Calculated properties

| compound | system | functional | remark | Cl-Ga bond distance [Å] | Cl–Ta bond length to the surface [Å] | z coordinate relative to the highest non-hydrogen atom of the slab without adsorbate [Å] |
|---|---|---|---|---|---|---|
| distorted, bare (100) slab of cubic TaN | Cl atom (in Cl2Ga; bonded to Ga, and to Ta of the surface; one of 2 alike) of reacted GaCl3 (split into Cl2Ga (on Ta) and Cl (on Ta)), adsorption density 0.65 nm⁻² | r2SCAN+rVV10 | the thin slab distorts; the surface is metastable, as it has a lower form; other products may be lower | 2.58 | 2.52 | 1.9 |